Q: What does r2SCAN meta-GGA give for HfTi3Pd4In2Sb2 (space group C2)?
A: The hole conductivity effective mass (directional harmonic mean) is 0.885 m_0.